## AgCuSnTe4Zn (space group I-4)
DFT-r2SCAN results
energy of formation: -0.27 eV/atom